Simulation summary

formula & space group & case & functional & electronic DOS in a window of about ±0.4 eV centered on the Fermi energy [states/eV per atom] \\
\hline
WIrO4 & No. 113 & Nb incorporated on the W sublattice, x_Nb = 12.5% & PW91 & 0.426 \\
RuNi & No. 166 & neutral Ru-site vacancy, 32-atom simulation cell & r²SCAN & 1.378 \\
α-Sn & Fd-3m & Ga substituting for Sn, 1 in 32 & GGA-PBE & 0.131 \\
Ir7Pt & Cmmm & Pd substituting for Pt, 1 in 4 & GGA-PBEsol & 1.022 \\